r2SCAN gives the (11-20) surface of Sc2O (P-3m1) (4.8 Å film) a D(E) averaged from about 0.2 eV below to about 0.2 eV above EF of 1.132 states/eV per atom.

HSE12s gives Rh5Zn (101) (#123) (film thickness 13.1 Å) a work function Φ of 4.60 eV.

PBEsol predicts that a substitutional tin impurity at the indium site (SnIn) (site 1 of 2) in InGaAs2 (#121) (1 in every 8 substituted) has a calculated gap between the highest occupied and lowest unoccupied levels of 0.000 eV.

HISS predicts that the (110) surface of SrCa2Au3 (P4/mmm) (12.9 Å film) has a D(E) averaged from about 0.2 eV below to about 0.2 eV above EF of 0.605 states/eV per atom.

vdW-DF3-opt2 predicts that Sr5CaO6 (010) (#12) (film thickness 10.8 Å) has an electron affinity of 1.88 eV.

r2SCAN+D3(BJ) predicts that Li6Sn2SiF18 (P3) has an electron effective mass of 0.97 m0.

HSE06 gives a substitutional bismuth impurity at the cadmium site (BiCd) in Cu2CdSiS2Se2 (#5) (1 in every 4 substituted) a calculated gap between the highest occupied and lowest unoccupied levels of 0.000 eV.

MS-B86bl gives a neutral Mg vacancy (site 1 of 2) in Mg2ScVO6 (R3) (40-atom cell) a calculated largest energy gap near the Fermi level of 1.289 eV and a calculated gap between the highest occupied and lowest unoccupied levels of 0.930 eV.

rVV10 gives neutral interstitial copper (Cu_{i}) in LaHCl2 (#160) (28-atom simulation cell) a maximum change in position of a host atom of 0.413 Å.

N12 gives La6AuIn2 (P-62m) a D(E) averaged from about 0.4 eV below to about 0.4 eV above EF of 1.497 states/eV per atom.

HSE12s gives the (010) surface of Al5P2As2Sb (Cm) (6.0 Å film) an electron affinity of 4.99 eV.

r2SCAN gives a substitutional niobium impurity at the vanadium site (Nb_{V}) in 1T-VSe2 (1 in every 9 substituted) a D(E) averaged from about 0.4 eV below to about 0.4 eV above EF of 0.500 states/eV per atom, a degree of spin polarisation around EF of 73.82 %, a net spin magnetization integrated over the cell of 9.535 μ_B and a highest spin moment of any atom of 1.398 μ_B.

SG4 predicts that Cu4Ag4Al (#8) has a D(E) averaged from about 0.4 eV below to about 0.4 eV above EF of 0.313 states/eV per atom.

HSEsol gives a (0001) film of Gd2O3 (thickness of about 12 Å, with substitution of the outermost O by Se) an electron affinity of 5.33 eV.

HSE06 gives Ta substituting for Nb in HfNb2Mo3 (P4/mmm) (1 in 8) (remark: doubtful: it includes the strain energy of another functional's geometry) an energy of substitution of -0.11 eV.

HSE06 predicts that the (100) surface of NbPd7 (I4/mmm) (3.9 Å film) has a work function Φ of 4.75 eV.

HSE06 predicts that a (100) film of Pd2Au6Al (about 14 Å thick (on the ordered crystal's own axes)) (remark: doubtful) has a work function Φ of 4.93 eV.

r2SCAN predicts that a substitutional mercury impurity at the boron site (HgB) (next to 2 As and 2 Sb) in B5P2As2Sb (#44) (1 in every 25 substituted) has an energy of substitution of 3.62 eV.

optB88-vdW predicts that La2AsSe (110) (#123) (film thickness 6.1 Å) (remark: doubtful: it includes the strain energy of another functional's geometry) has a surface energy σ of 0.74 J m⁻².

r2SCAN predicts that Sn substituting for V (12-fold site) in LaVOSe2 (C2/m) (1 in 6) (remark: doubtful) has an energy of substitution of 2.25 eV.

r2SCAN gives Ta substituting for Ge in stannite Cu2HgGeS4 (I-42m) (1 in 4) (remark: doubtful) a net spin magnetization integrated over the cell of 0.332 μ_B and a highest spin moment of any atom of 0.160 μ_B.

PET-OMat-S (machine-learned potential) predicts that Nb4SeS11 (#6) (remark: doubtful: it includes the strain energy of another functional's geometry) has an E_form of -0.74 eV atom⁻¹.

HSE06 gives Sr2MgS3 (#164) a calculated minimum direct band gap of 4.101 eV and a reciprocal of the direction-averaged inverse hole effective mass of 0.514 m0.

DD-r2SCANH predicts that kesterite-type Cu2ZnSnS4 has a calculated largest energy gap near the Fermi level of 1.362 eV and a calculated gap between the highest occupied and lowest unoccupied levels of 1.362 eV.